Computed values

Q: What does N12 give for BSiAsN4 (space group R3, No. 146)?
A: The electron effective mass is 1.02 m_e.

Q: What does PBEsol give for YZrNO2 (space group I212121) (at 4 GPa)?
A: The electron effective mass is 0.54 m_e.

Q: What does PBEsol give for SnCaTeO6 (space group P312, No. 149) (under uniaxial strain of +3% in the [1-100] direction)?
A: The electron effective mass is 0.40 m_e.

Task: estimate the MS-PBEl result for Sr3PbHf2O9 (space group P-3m1).
Answer: electron effective mass 0.51 m_e

Task: estimate the TASK result for AlBaGeH (space group P3m1, No. 156) (under uniaxial strain of +0.5% in the [0001] direction).
Answer: electron effective mass 0.46 m_e

Q: What does rev-vdW-DF2 give for Hg3GeO4 (space group P1) (-1.5% biaxial strain in the (100) plane)?
A: The electron effective mass is 0.58 m_e.

Task: estimate the LAK result for a two-dimensional crystal of ordered SnSe0.5Te0.5 (isotropic in-plane strain of +1%) (remark: doubtful: it relaxed to a cell whose proportions differ from the given one's by over 8%).
Answer: electron effective mass 0.22 m_e

Q: What does rVV10 give for C6H8Br4Hg2N2 (space group P-1) (on the lattice of C6H8Cl4Hg2N2)?
A: The electron effective mass is 0.95 m_e.

Task: estimate the HSE06 result for pyrite-type tin dioxide (strained +1.12% in shear between [110] and [001]).
Answer: electron effective mass 0.19 m_e
In the lab, unstrained SnO2 (P42/mnm) shows an electron mass of 0.3 m_e (density-of-states).

Q: What does BLYP give for AsSeF (space group P63mc, No. 186) (remark: doubtful: it relaxed to a cell whose proportions differ from the given one's by over 8%)?
A: The electron effective mass is 0.21 m_e.

Q: What does r²SCAN give for LuY2La3O9 (space group P3m1, No. 156)?
A: The electron effective mass is 2.17 m_e.

Q: What does mBJ give for Tl4WO5 (space group I4)?
A: The electron effective mass is 0.41 m_e.

Task: estimate the PBEsol result for Mg3CdF8 (space group Cmmm) (+3% biaxial strain in the (100) plane).
Answer: electron effective mass 0.56 m_e

Task: estimate the rev-vdW-DF2 result for Ge3Se2Te (space group P3m1, No. 156).
Answer: electron effective mass 0.37 m_e

Task: estimate the r²SCAN result for CuAl3P2Se2 (space group P-4m2).
Answer: electron effective mass 0.41 m_e

Q: What does mBEEF give for PbTl2Br4 (space group C2/m, No. 12) (under uniaxial strain of -1.2% in the [100] direction)?
A: The electron effective mass is 0.35 m_e.